DFT results

## non-crystalline In-Ga oxide of metal composition In:Ga = 1:2, Ga atom (neighbours O at 1.81, 1.94, 1.94 and 2.07 Å; nearest metal Ga at 2.91 Å; 2.08 Å from the defect) at an O vacancy (charge +1; the missing O was bonded to 3 Ga; nearest metals Ga at 2.0 Å, Ga at 2.1 Å, Ga at 2.4 Å, Ga at 2.8 Å and Ga at 3.3 Å)
DFT-r2SCAN results
remark: not checked against measurements; a learned potential made the glass; this method's Ga and In couplings were 30 to 70% too small in two measured radicals; the isotropic part lacks core polarization; this form is never the stable one in HSE06
A<sub>iso</sub>(⁶⁹Ga): 593 MHz
principal ⁶⁹Ga hyperfine coupling constant of smallest magnitude: 572 MHz
⁶⁹Ga hyperfine coupling A<sub>yy</sub> (intermediate-magnitude principal value): 574 MHz
gallium-69 principal hyperfine parameter A of largest magnitude: 632 MHz

## Ir [Fm-3m], Cu on Ir's site
r2SCAN + defect scattering theory results
residual resistivity per atomic percent in the dilute limit: 3.64 μΩ cm per at.%